Computed values

the gas-phase dissociative ionization e⁻ + TiH2F2 → TiH2F + F⁺ + 2 e⁻; CCSD(T)//ωB97X-D3(BJ) (remark: not checked against measurements); thermochemical threshold energy at 0 K 23.52 eV
gas-phase EI fragmentation pathway OsBr$_{3}$ + e⁻ → OsBr$_{2}$ + Br⁺ + 2e⁻; PBE0-D3(BJ)//ωB97X-D3(BJ) (remark: not checked against measurements); thermochemical threshold energy at 0 K 14.50 eV